crystal, system, method, largest on-site spin moment [μ_B]
NiBr2, sheet, PBE, 1.414